Computed values

SrAl2Ge2 in P-3m1 was studied in DFT (r2SCAN), where its volume equals 23.1 A^3/atom.